Calculated properties

Cu2Au2NiCo3N2 [Fmmm] by DFT (r2SCAN) => mean distance from Co to its 2 nearest neighbours 1.887 Å